Simulation summary

Q: What does ωB97X-D3(BJ) give for gaseous TaCl (name: tantalum monochloride) (remark: a ground state's spin is unsure)?
A: The Ta Hirshfeld charge is 0.16 e, the Cl Hirshfeld charge is -0.16 e, the Hirshfeld spin density on Ta is 1.95 and the Hirshfeld spin density on Cl is 0.05.

Task: estimate the ωB97X-D3(BJ) result for gaseous TaCl(NMe2)⁻ (triplet, anion of: chloro(dimethylamido)tantalum) (remark: a ground state's spin is unsure).
Answer: Ta Hirshfeld charge -0.26 e, Cl Hirshfeld charge -0.37 e, Hirshfeld (stockholder) charge on the dimethylamido moiety -0.38 e, Hirshfeld spin density on Ta 1.96, Hirshfeld spin density on Cl 0.02 and Hirshfeld spin density on the NMe2 ligand 0.02

Q: What does ωB97X-D3(BJ) give for gaseous TaCl2(OH)⁺ (doublet, cation of: dichloro(hydroxo)tantalum)?
A: The Ta Hirshfeld charge is 0.92 e, the Hirshfeld net atomic charge on each chlorine is 0.03 e, the Hirshfeld charge on the hydroxyl group is 0.02 e, the Hirshfeld spin density on Ta is 0.98, the Hirshfeld atomic spin population of each Cl is 0.01 and the spin population (Hirshfeld) of the hydroxido ligand is 0.01.

Q: What does ωB97X-D3(BJ) give for gaseous TaCl5(PH3) (name: pentachloro(phosphine)tantalum)?
A: The Ta Hirshfeld charge is 0.50 e, the algebraically smallest Hirshfeld charge of an individual chlorine atom is -0.17 e, the max. Hirshfeld charge on one Cl atom is -0.11 e and the Hirshfeld (stockholder) charge on the phosphane ligand is 0.26 e.

Q: What does ωB97X-D3(BJ) give for gaseous TaH2Cl2⁻ (triplet, anion of: dichlorodihydridotantalum)?
A: The Ta Hirshfeld charge is 0.13 e, the Hirshfeld net atomic charge on each hydrogen is -0.22 e, the Hirshfeld net atomic charge on each chlorine is -0.35 e, the Hirshfeld spin density on Ta is 1.73, the Hirshfeld atomic spin population of each H is 0.04 and the Hirshfeld atomic spin population of each Cl is 0.09.

Task: estimate the ωB97X-D3(BJ) result for gaseous TaCl3 (name: tantalum trichloride) (remark: a ground state's spin is unsure).
Answer: Ta Hirshfeld charge 0.37 e and Hirshfeld net atomic charge on each chlorine -0.13 e

Q: What does ωB97X-D3(BJ) give for gaseous TaCl3(OtBu)⁺ (singlet, cation of: (tert-butoxo)trichlorotantalum)?
A: The Ta Hirshfeld charge is 0.81 e, the Hirshfeld net atomic charge on each chlorine is 0.00 e and the net Hirshfeld charge on the OtBu ligand is 0.20 e.

Task: estimate the ωB97X-D3(BJ) result for gaseous Ta(NtBu)H (name: (tert-butylimido)hydridotantalum) (remark: a ground state's spin is unsure; lacks the spin-orbit correction).
Answer: Ta Hirshfeld charge 0.37 e, Hirshfeld charge q(NtBu) -0.22 e and Hirshfeld charge q of the H atom bonded only to the central Ta -0.15 e

Q: What does ωB97X-D3(BJ) give for gaseous Ta(NtBu)(NEtMe)2⁻ (singlet, anion of: (tert-butylimido)bis(ethylmethylamido)tantalum)?
A: The Ta Hirshfeld charge is 0.20 e, the Hirshfeld charge q(NtBu) is -0.53 e and the Hirshfeld charge on each ethylmethylamido ligand is -0.33 e.

Q: What does ωB97X-D3(BJ) give for gaseous Ta(NtBu)(NH2)2 (name: diamido(tert-butylimido)tantalum)?
A: The Ta Hirshfeld charge is 0.58 e, the Hirshfeld charge q(NtBu) is -0.30 e, the q_Hirshfeld per amido ligand is -0.14 e, the Hirshfeld spin density on Ta is 0.98, the spin population on the N-t-Bu fragment from Hirshfeld analysis is 0.00 and the Hirshfeld spin population of each amido (NH₂) group is 0.01.

Q: What does ωB97X-D3(BJ) give for gaseous TaBr4⁻ (triplet, anion of: tantalum tetrabromide)?
A: The Ta Hirshfeld charge is 0.24 e, the Hirshfeld net atomic charge on each bromine is -0.31 e, the Hirshfeld spin density on Ta is 1.57 and the Hirshfeld atomic spin population of each Br is 0.11.

Task: estimate the ωB97X-D3(BJ) result for gaseous TaCl4(dmae) (name: tetrachloro(2-dimethylaminoethoxo)tantalum).
Answer: Ta Hirshfeld charge 0.61 e, algebraically smallest Hirshfeld charge of an individual chlorine atom -0.20 e, max. Hirshfeld charge on one Cl atom -0.13 e and Hirshfeld charge on the 2-dimethylaminoethoxo ligand 0.12 e

Task: estimate the ωB97X-D3(BJ) result for gaseous TaCl(OMe)⁻ (triplet, anion of: chloro(methoxo)tantalum) (remark: a ground state's spin is unsure).
Answer: Ta Hirshfeld charge -0.33 e, Cl Hirshfeld charge -0.37 e, Hirshfeld (stockholder) charge of coordinated methoxide -0.30 e, Hirshfeld spin density on Ta 2.00, Hirshfeld spin density on Cl 0.01 and methoxido ligand spin population from Hirshfeld analysis -0.01

Task: estimate the ωB97X-D3(BJ) result for gaseous Ta(OH)2⁺ (triplet, cation of: dihydroxotantalum) (remark: a ground state's spin is unsure).
Answer: Ta Hirshfeld charge 1.04 e, Hirshfeld charge per hydroxo ligand -0.02 e, Hirshfeld spin density on Ta 1.94 and spin population of each hydroxido ligand (Hirshfeld) 0.03

Task: estimate the ωB97X-D3(BJ) result for gaseous TaCl4I⁻ (doublet, anion of: tetrachloroiodotantalum).
Answer: Ta Hirshfeld charge 0.39 e, algebraically smallest Hirshfeld charge of an individual chlorine atom -0.33 e, max. Hirshfeld charge on one Cl atom -0.21 e, I Hirshfeld charge -0.36 e, Hirshfeld spin density on Ta 0.78 and minimum Hirshfeld spin population on any Cl atom 0.00

Task: estimate the ωB97X-D3(BJ) result for gaseous TaO(OH) (name: hydroxooxotantalum).
Answer: Ta Hirshfeld charge 0.51 e, Hirshfeld charge q of the O atom bonded only to the central Ta -0.39 e and Hirshfeld charge on the hydroxyl group -0.12 e

Q: What does ωB97X-D3(BJ) give for gaseous Ta(SiH3)F4⁺ (doublet, rearranged, cation of: tetrafluoro(silyl)tantalum)?
A: The Ta Hirshfeld charge is 1.08 e, the algebraically smallest Hirshfeld charge of an individual fluorine atom is -0.16 e, the max. Hirshfeld charge on one F atom is -0.10 e, the Hirshfeld spin density on Ta is 0.91, the minimum Hirshfeld spin population on any F atom is 0.01 and the highest fluorine atomic spin population (Hirshfeld) is 0.03.

Q: What does ωB97X-D3(BJ) give for gaseous Ta(OH)2 (name: dihydroxotantalum) (remark: a ground state's spin is unsure)?
A: The Ta Hirshfeld charge is 0.31 e, the Hirshfeld charge per hydroxo ligand is -0.16 e, the Hirshfeld spin density on Ta is 1.00 and the spin population of each hydroxido ligand (Hirshfeld) is 0.00.

Q: What does ωB97X-D3(BJ) give for gaseous TaCl2I⁻ (quartet, anion of: dichloroiodotantalum)?
A: The Ta Hirshfeld charge is 0.04 e, the Hirshfeld net atomic charge on each chlorine is -0.34 e, the I Hirshfeld charge is -0.36 e, the Hirshfeld spin density on Ta is 2.65, the Hirshfeld atomic spin population of each Cl is 0.11 and the Hirshfeld spin density on I is 0.14.

Task: estimate the ωB97X-D3(BJ) result for gaseous TaCl3(OiPr)⁻ (singlet, anion of: trichloro(isopropoxo)tantalum).
Answer: Ta Hirshfeld charge 0.21 e, algebraically smallest Hirshfeld charge of an individual chlorine atom -0.33 e, max. Hirshfeld charge on one Cl atom -0.31 e and Hirshfeld charge on the isopropoxide ligand -0.25 e

Q: What does ωB97X-D3(BJ) give for gaseous TaMe5⁺ (doublet, rearranged, cation of: pentamethyltantalum)?
A: The Ta Hirshfeld charge is 0.85 e and the Hirshfeld spin density on Ta is 0.19.

Q: What does ωB97X-D3(BJ) give for gaseous Ta(O)H⁻ (doublet, anion of: hydridooxotantalum)?
A: The Ta Hirshfeld charge is -0.27 e, the O Hirshfeld charge is -0.50 e, the H Hirshfeld charge is -0.23 e, the Hirshfeld spin density on Ta is 1.00, the Hirshfeld spin density on O is -0.02 and the Hirshfeld spin density on H is 0.01.

Q: What does ωB97X-D3(BJ) give for gaseous TaOI2 (name: diiodooxotantalum)?
A: The Ta Hirshfeld charge is 0.54 e, the O Hirshfeld charge is -0.36 e, the Hirshfeld net atomic charge on each iodine is -0.09 e, the Hirshfeld spin density on Ta is 0.98, the Hirshfeld spin density on O is -0.01 and the Hirshfeld atomic spin population of each I is 0.01.

Q: What does ωB97X-D3(BJ) give for gaseous TaF3(NH2)⁻ (singlet, anion of: amidotrifluorotantalum)?
A: The Ta Hirshfeld charge is 0.18 e, the algebraically smallest Hirshfeld charge of an individual fluorine atom is -0.33 e, the max. Hirshfeld charge on one F atom is -0.30 e and the Hirshfeld charge of the amido ligand is -0.25 e.